When Li3VO4 (Pmn21) (at 12 GPa) is calculated with TASK (remark: doubtful), the hole mass (harmonic mean over directions) is 1.933 m_e.
We ran DFT-PBE on Ga2Al2PAs3 (Cm) (+2% uniaxial strain along [100], other dimensions held) and found that its theoretical band gap is 0.97 eV.
We ran MACE-MPA-0 (machine-learned potential) on Sn3SiO8 (Immm) and found that its shear modulus (Hill average) is 90.55 GPa and its Young's modulus (Hill average) is 234.1 GPa.
When L12 Fe3Ni (Pm-3m, #221) is calculated with SevenNet-0 (machine-learned potential), the bulk modulus is 171 GPa.
We ran DFT (LDA) on PdNi2Si6 (I4/mmm, #139) (external pressure of 4.5 GPa) and found that its theoretical band gap is 0.00 eV.
When MgTa2O6 (P42/mnm) is calculated with DFT-PBEsol, the lattice constant a is 4.728 Å, the lattice constant c is 9.181 Å, the density is 7.802 g/cm³, the mean distance to the nearest neighbour is 1.991 Å, the shortest distance from Mg to its first shell of neighbours is 2.073 Å and the longest distance from Mg to its first shell of neighbours is 2.105 Å. Experiment gives it a = 4.719, c = 9.2 Å (trirutile).
When ordered Al0.5In0.5Sb (P-4m2, #115) is calculated with DFT (LDA), the volume is 31.1 Å³/atom.
When ZrTiVN (P-6m2, #187) (-3% (0001) biaxial strain, out-of-plane dimension fixed) is calculated with vdW-DF2, the density of states within about 0.2 eV of the Fermi level is 1.075 states/eV per atom, the energy relative to the unstrained cell is 33.15 meV/atom and the mean in-plane stress, positive in tension is -12.50 GPa.
We ran GFN1-xTB (tight binding) on In5Al2P2As5 (R3m, #160) (-1% uniaxial deformation along [0001]) and found that its energy relative to the unstrained cell is 0.508 meV/atom and its uniaxial stress, positive in tension is -0.624 GPa.
We ran SevenNet-0 (machine-learned potential) on TaTi3C4 (Pm-3m, #221) and found that its formation energy is -0.90 eV/atom.
We ran HSE06@PBE on a sheet of WSe2 (on the lattice of WS2) and found that its theoretical smallest direct gap is 2.726 eV.
We ran PET-OMat-S (machine-learned potential) on PbSi4C4Sn (P3m1) and found that its formation energy is 0.29 eV/atom.
We ran rev-vdW-DF2 on Al2B2N3Sb (P-6m2, #187) and found that its density of states within about 0.2 eV of the Fermi level is 0.482 states/eV per atom.
When AlB4N5 (R3m, #160) is calculated with r2SCAN+D4 (remark: doubtful: it includes the strain energy of another functional's geometry), the formation energy is -1.22 eV/atom.
When MgGa2O4 (R3m) is calculated with DFT (r2SCAN), the volume is 10.2 Å³/atom.
When STO (P63/mmc, #194) (+2% uniaxial deformation along [1-100]) is calculated with DFT (r2SCAN), the mean transverse strain is -0.570 %.